Q: What does r2SCAN give for Si migration by the vacancy mechanism in W in Im-3m (path: the lowest for long-range travel, on W's site, paired with a vacancy of W) (remark: the same calculation in PBEsol missed its lab check)?
A: The lowest principal value of the elastic dipole difference, saddle point minus orientation-averaged ground state (positive = expansive) is -5.5 eV, the second-largest eigenvalue of the migration dipole tensor P$_{sad}$ − ⟨P$_{gs}$⟩, ground state averaged over its orientations, positive sign for dilation is 3.4 eV and the largest principal value of the saddle-point elastic dipole tensor relative to the orientationally averaged ground-state dipole tensor (positive for lattice expansion) is 3.6 eV.

Task: estimate the LAK with a full core hole on r2SCAN geometries result for an O atom (of a hydroxyl; neighbours In at 2.09 Å (which has 5 O), In at 2.14 Å (6 O), In at 2.52 Å (7 O); H at 0.996 Å; 1.0 Å from the defect) at interstitial H (charge +1; as a hydroxyl; nearest metals Zn at 2.5 Å, In at 2.6 Å, In at 2.6 Å, In at 2.7 Å and Ga at 2.9 Å) in amorphous InGaZnO4 of low density (5.53 g/cm³) (remark: such values missed their lab check; a learned potential made the glass).
Answer: shift in the O K-edge absorption threshold with respect to the same atom without the defect 1.93 eV and O K-edge absorption centroid shift relative to the same atom without the defect 1.33 eV

Task: estimate the TASK on r2SCAN geometries result for GaN (hexagonal, P63mc) with 2.78% Se occupancy on the N site (1.2×10²¹ cm⁻³) (periodic dopants in the neutral charge state, lattice vectors of the r2SCAN-relaxed undoped host, spin-orbit effects omitted) (remark: not checked against measurements).
Answer: penetration of the Fermi level into the conduction band 1.299 eV

Task: estimate the r2SCAN+rVV10 result for the reaction Si-O + HBr → Si-Br + H-O of one molecule with one Si-O bond in CH$_{2}$-bridged OSG (SiCOH) with CH$_{2}$ at 25% of the bridging sites (modeled as Si$_{32}$C$_{16}$O$_{48}$H$_{32}$) (prior to gas exposure, at one typical 1.62 Å bond between the Si to be attacked (bound to 4 O) and the leaving O (bound to 2 Si, bond angle 136°)) (remark: the glass is a bond-switching model).
Answer: atoms-in-molecules (AIM) charge on the Si undergoing attack 3.26 e and Bader charge of the leaving oxygen -1.64 e

Task: estimate the PBE0-D3(BJ) result for the gas-phase reaction LaCl2(OEt) → LaCl2 + OEt.
Answer: d$_{reactant}$(La-O), leaving ligand 2.073 Å, summed Wiberg-Mayer bond order to the departing ligand 1.17, k$_{rel}$ (relaxed force constant) of the bond undergoing dissociation 282 N/m, net Bader charge on the leaving group in the reactant -0.65 e and electronic dissociation energy with fragments kept at their geometries in the reactant 492 kJ mol⁻¹

Task: estimate the rev-vdW-DF2 result for one Rh atom on free-standing monolayer 1H-TaS2 with O in place of one S of the upper face (remark: the same calculation in r2SCAN+rVV10 missed its lab check).
Answer: binding energy at the global-minimum site with respect to the free atom, positive if bound 5.57 eV, energy at the top of the pass-through barrier, relative to the atom far from the sheet -2.33 eV, energy relative to bulk Rh at its deepest site 0.54 eV, transition-state energy for passing through the sheet, relative to bulk Rh 3.78 eV, energy at the most stable site relative to an adatom on the pristine sheet -0.91 eV and E$_{TS}$ for penetration vs. adatom on the pristine sheet 2.33 eV

Q: What does HSE06 give for nitrogen incorporated in place of oxygen in an amorphous Ga-Zn-O network (Ga-to-Zn ratio of 1 to 1) (in place of an O atom that was bonded to Ga at 1.92 and 1.96 Å and Zn at 2.00 and 2.21 Å, Fermi level at the bottom of the conduction band, with 1/2 N$_{2}$ and 1/2 O$_{2}$ as references) (remark: a learned potential made the glass; not checked against measurements, and a related check on crystals missed; one site in one model)?
A: The energy of formation for charge state +1 is 6.81 eV and the energy of formation for charge state -1 is 3.13 eV.

Q: What does r2SCAN-D4/SMD//B3LYP-D4 give for the aqueous reaction HCl + In(OH)2(OIn(OH)2(H2O))(H2O) → InCl(OH)2(H2O) + In(OH)3(H2O) (undissociated molecules at 1 mol/L in pure water, no explicit solvent) (remark: checked against only a few measurements)?
A: The reaction Gibbs energy Δ$_{r}$G at 25 °C is -52.1 kJ mol⁻¹.

Q: What does RPBE//r2SCAN+rVV10 give for the removal of one surface atom as Rh(g) on initially clean Rh(100) after adsorption of 7.0 O atoms per nm² (A = 1.15 nm² per surface cell) (remark: not checked against measurements; an upper bound; r2SCAN+rVV10's magnetism here may be an artefact)?
A: The removal energy at the easiest site found, with any ligands taken from the surface is 5.63 eV.

Task: estimate the harmonic transition-state theory on RPBE//rev-vdW-DF2 result for the reaction SiClCH3* → CH3* + SiCl* on Si-terminated IrSi(011) (axes b < a < c).
Answer: log₁₀ of the forward rate constant k$_{f}$ (s⁻¹) at 200 °C 3.2, log₁₀ of the forward rate constant k$_{f}$ (s⁻¹) at 300 °C 4.9, log₁₀ of the forward rate constant k$_{f}$ (s⁻¹) at 400 °C 6.1 and 300 °C reverse rate constant per site at unit coverages, log10(k/s⁻¹) 3.6

Task: estimate the rev-vdW-DF2 result for the reaction SiH3F* → SiH3* + F* on Si-terminated Mo3Si(110).
Answer: F-Si bond length in the transition state (breaking bond) 2.10 Å, imaginary frequency of the transition state (magnitude, rigid slab) 168 cm-1, total net Bader charge of the adsorbed species in the TS geometry -0.86 e and zero-point energy correction to the forward activation energy -0.04 eV

Q: What does r2SCAN give for an O atom (bonded to 4 Zn at 1.96 to 2.05 Å) in amorphous mixed oxide of indium, gallium and zinc in the atomic proportions 1:1:4 (quenched structure 3, no defects) (remark: such values missed their lab check; a learned potential made the glass)?
A: The ¹⁷O C_Q is 4.09 MHz and the electric field gradient asymmetry parameter is 0.60.

Task: estimate the r2SCAN+rVV10//rev-vdW-DF2 result for H$_{2}$O on the Al/Co-terminated (110) surface of CoAl (remark: the same calculation in rev-vdW-DF2 missed its lab check; the slab's lower magnetic state isn't used).
Answer: E$_{ad}$ (negative = bound) -0.48 eV

Task: estimate the harmonic transition-state theory on optB88-vdW//rev-vdW-DF2 result for the dissociation step *CCC → *C2 + *C on the (110) facet of IrAl terminated by both Al and Ir (remark: the same calculation in rev-vdW-DF2 missed its lab check on barriers).
Answer: log₁₀ of the forward rate constant k$_{f}$ (s⁻¹) at 200 °C -1.4, log₁₀ of the forward rate constant k$_{f}$ (s⁻¹) at 300 °C 1.0, log₁₀ of the forward rate constant k$_{f}$ (s⁻¹) at 400 °C 2.8 and 300 °C reverse rate constant per site at unit coverages, log10(k/s⁻¹) -0.3

Q: What does PW6B95-D3(BJ)//ωB97X-D3(BJ) give for the gas-phase protolysis IrCl3 + HI → IrCl2I + HCl (remark: the same calculation in ωB97M-V missed its lab check on transition metals' reaction enthalpies; strong spin-orbit coupling is left out)?
A: The 298 K reaction enthalpy is -57.9 kJ mol⁻¹.

Q: What does HSE06 give for Sb adatom defect on a suspended 1T-PtSe$_{2}$ monolayer (remark: depends on the cell's size; not checked against measurements)?
A: The binding energy of the free neutral atom to the sheet (positive if bound) is 0.92 eV.

Q: What does r2SCAN give for As on Si's site next to interstitial N in 4H-SiC in P63mc (4H polytype, charge 0, on the Si site with 4 C at 1.89 to 1.90 Å, atom: N with 1 C at 1.42 Å and 3 Si at 1.65 to 2.02 Å, part of the defect)?
A: The ground-state Bader charge of N is -1.90 e.

Task: estimate the r2SCAN+rVV10 result for wurtzite AlN:O with 6.25% anion-site substitution and 2.08% of cation sites vacant for charge compensation ((0001) film at +3% biaxial strain, Al47N45O3 cell, single domain).
Answer: clamped-ion piezoelectric coefficient e33 -0.26 C/m², ionic contribution to the piezoelectric coefficient e33 2.40 C/m² and frozen-ion elastic constant C33 402 GPa

Q: What does HSE06 give for the (N$_{\mathrm{O}}$–V$_{\mathrm{O}}$) defect complex in ordered Hf$_{0.5}$Zr$_{0.5}$O$_{2}$ in Pc, No. 7 (alloy with ordered site occupancies, energetically preferred defect structure taken separately for each charge) (remark: its two charges lie on unlike sites or axes; not checked against measurements)?
A: The transition level ε(0/-1) measured from the VBM is 4.09 eV, the pressure derivative of the (0/-1) level position above the valence-band maximum is 1 meV/GPa and the d(E$_{C}$ − E$_{T}$)/dp, 0/-1 level is 9 meV/GPa.

Task: estimate the rev-vdW-DF2 result for solid Ru(C18H24) (C18H24 has SMILES CC(C)C(c1ccc[cH-]1)C([c-]1cccc1)C(C)C) (molecular crystal, space group P21, 2 formula units per primitive cell).
Answer: mean Ru–C bond distance 2.174 Å, shortest C···H contact between neighbouring molecules 2.69 Å, shortest H···H contact between neighboring molecules 2.19 Å, shortest C···C contact between neighboring molecules 3.41 Å and shortest Ru···C contact between neighbouring molecules 4.15 Å

Task: estimate the CCSD(T)//ωB97X-D3(BJ) result for gaseous AlH2(tBu) (name: (tert-butyl)dihydridoaluminium) (remark: not checked against measurements).
Answer: EA_ad 0.41 eV and anion VDE 1.04 eV

Q: What does rev-vdW-DF2 give for an ordered monolayer of the carboxylic acid C19H38O2 (R-COOH → RCOO* + ½ H2, R = octadecyl) on pristine (111) facet of Ir (remark: not checked against measurements; a thicker slab probably binds a little more strongly; a small difference, which magnifies errors)?
A: The differential reaction energy per molecule from 3.93 to 4.49 molecules/nm² (negative = favorable) is -2.7 eV and the differential reaction energy per molecule from 4.49 to 5.24 molecules/nm² (negative = favorable) is -0.8 eV.

Task: estimate the HSE06 result for the (Si$_{\mathrm{Ga}}$–V$_{\mathrm{Ga}}$) defect complex in beta-gallia in C2/m, No. 12 (charge -1, spin 1/2, on the Ga site with 4 O at a mean 1.84 Å and the Ga site with 4 O at a mean 1.84 Å, about Cs symmetry, nucleus: O with 3 Ga at 1.84 to 1.95 Å, 2.47 Å from the atom with the most spin) (remark: this charge is never the stable one).
Answer: smallest-magnitude principal value of the ¹⁷O hyperfine tensor -1.96 MHz, oxygen-17 hyperfine interaction tensor eigenvalue with the middle absolute value -2.04 MHz, largest-magnitude principal value of the ¹⁷O hyperfine tensor -26.9 MHz and A$_{iso}$^core(¹⁷O) 6.44 MHz

Task: estimate the ωB97X-D3(BJ) result for TiI4 + SiH3 → TiI3 + SiH3I (abstraction, gas phase).
Answer: reacting Ti-I bond length in reactant 1 2.49 Å, Mayer bond index for the Ti-I bond that reacts in the first reactant 1.33 and Hirshfeld atomic charge on titanium in reactant 1 0.17 e

Task: estimate the ωB97X-D3(BJ) result for the transition state of the gas-phase reaction MoO2Br2 + SiH(OSiH3)3 → MoH(O)2Br + SiBr(OSiH3)3 (singlet path; second reactant: a molecular model of a hydride; surface modeled: silica).
Answer: bond-breaking Mo···Br distance 2.58 Å, bond order (Mayer) of the Mo–Br bond undergoing cleavage 0.70, bond-breaking Si···H distance 1.68 Å, bond order (Mayer) of the Si–H bond undergoing cleavage 0.36, bond-forming Mo···H distance 1.78 Å and MBO of the forming Mo–H bond 0.48

Q: What does r2SCAN on HSE06 geometries give for the (B$_{\mathrm{Al}}$–V$_{\mathrm{Al}}$) defect complex in wurtzite aluminum nitride (charge -2, spin 1/2, about C1 symmetry, nucleus: Al with 4 N at 1.88 to 1.90 Å, 4.65 Å from the atom with the most spin)?
A: The ²⁷Al quadrupolar coupling constant is 2.12 MHz and the site spin magnetisation (Voronoi-cell integration) is 0.003 electrons.

Task: estimate the DD-PBE0 on HSE06 geometries result for the (Al$_{\mathrm{Si}}$–Zn$_{\mathrm{Si}}$) defect complex in diamond cubic silicon (charge 0, spin 1/2, about Cs symmetry, nucleus: Si with 4 Si at 2.35 to 2.36 Å, 3.8 Å from the atom with the most spin, mean of 2 alike) (remark: the cell is far too small for this state; the isotropic part lacks core polarization).
Answer: Fermi-contact hyperfine coupling a for silicon-29 -4.19 MHz and silicon-29 dipolar hyperfine coupling constant (A∥ − A$_{iso}$)/2 -3.28 MHz

Task: estimate the r2SCAN result for the (N$_{\mathrm{O}}$–P$_{\mathrm{Si}}$) defect complex in quartz (silicon dioxide) in P3$_{2}$21, No. 154 (energetically preferred configuration in each charge state) (remark: not checked against measurements).
Answer: relaxation volume (charge state +1, electron reservoir at the VBM) -7.5 Å^3 and trace of the relaxation volume tensor for q = +1, E$_{F}$ at the CBM 7.4 Å^3

Task: estimate the HSE06 result for Ti on Ga's site in zinc-blende GaAs in F-43m (in its lowest form at each charge).
Answer: relaxation volume (charge state +1, electron reservoir at the VBM) 5.3 Å^3, trace of the relaxation volume tensor for q = +1, E$_{F}$ at the CBM 24.1 Å^3, strain derivative of the defect formation energy, dE_f/dε, for biaxial tension in the (001) plane, q = +1, E$_{F}$ at the VBM -27 meV/% and dE^f/dε under [110] uniaxial tension, charge state +1, E$_{F}$ = E$_{V}$ -13 meV/%

Q: What does r2SCAN + T-matrix and Boltzmann transport give for Ga on Al's site in AlSb in F-43m (neutral, 1e20 defects/cm³) (remark: this method missed its lab check)?
A: The mean phonon relaxation rate due to defect scattering at 0.5 THz is 0.0091 ns⁻¹, the mean phonon relaxation rate due to defect scattering at 1 THz is 0.22 ns⁻¹, the mean phonon relaxation rate due to defect scattering at 1.5 THz is 4.3 ns⁻¹, the mean phonon relaxation rate due to defect scattering at 2 THz is 17 ns⁻¹ and the mean phonon relaxation rate due to defect scattering at 3 THz is 8.9 ns⁻¹.

Task: estimate the r2SCAN result for polar o-Hf$_{0.5}$Zr$_{0.5}$O$_{2}$ with 6.25% of the cations replaced by Mg and 3.12% of the O sites left vacant as compensation (zero stress, single Hf$_{15}$Zr$_{15}$Mg$_{2}$O$_{62}$ SQS, lowest-energy unconstrained switching path found, 32 f.u. reversed) (remark: not checked against measurements).
Answer: polarization reversal barrier 25.9 meV per formula unit

Task: estimate the r2SCAN+rVV10//rev-vdW-DF2 result for HCO* → CH* + O* on the Si-terminated tetragonal WSi$_{2}$(112) surface (remark: the same calculation in rev-vdW-DF2 missed its lab check).
Answer: E$_{TS}$ − E$_{IS}$, with the adsorbed reactant as initial state 0.88 eV